Computed values

r2SCAN run on BaLaIr4Ge4 (P4/mmm, No. 123) finished: shear modulus = 65.1 GPa, Young's modulus = 159 GPa, Poisson ratio = 0.22, density = 11.1 g/cm³, hydrostatic bulk modulus = 83.0 GPa, universal anisotropy index = 1.1